Calculated properties

brannerite (Ti<sub>2</sub>UO<sub>6</sub>) (metal: Li) was studied in r²SCAN, where its lower limit of the electrochemical stability window vs. Li equals 1.63 V and its first-step Li uptake capacity equals 62 mAh/g.
TiP2 (space group Pnma) (metal: Li) was studied in r²SCAN, where its lower limit of the electrochemical stability window vs. Li equals 1.47 V and its first-step Li uptake capacity equals 67 mAh/g.
FeF<sub>4</sub> (space group Fdd2) (metal: Li, start: crystal) was studied in r2SCAN+U (remark: the crystal is unstable), where its lower limit of the electrochemical stability window vs. Li equals 7.51 V.
Within r²SCAN, Li2TiF6 (space group P42/mnm) (metal: Li) is found to have a lower limit of the electrochemical stability window vs. Li of 2.14 V, a first-step Li uptake capacity of 153 mAh/g, an oxidation potential vs. Li metal of 6.73 V and a theoretical Li capacity of the first oxidation plateau of 305 mAh/g.
Within r2SCAN+U, Ba3Mn2O8 (space group R-3m) (metal: Li) is found to have a lower limit of the electrochemical stability window vs. Li of 3.11 V and a first-step Li uptake capacity of 27 mAh/g.
CuAl2O4 (space group I41/amd) was studied in r²SCAN, where its lower limit of the electrochemical stability window vs. Li equals 3.27 V and its first-step Li uptake capacity equals 52 mAh/g.
Mn<sub>2</sub>LiO<sub>4</sub> (space group Imma) (metal: Li) was studied in r2SCAN+U, where its lower limit of the electrochemical stability window vs. Li equals 3.03 V, its first-step Li uptake capacity equals 89 mAh/g, its oxidation potential vs. Li metal equals 3.49 V and its theoretical Li capacity of the first oxidation plateau equals 148 mAh/g.
Mo3SeS3 (space group R-3) (metal: Li) was studied in r2SCAN+rVV10, where its lower limit of the electrochemical stability window vs. Li equals 1.90 V and its first-step Li uptake capacity equals 87 mAh/g.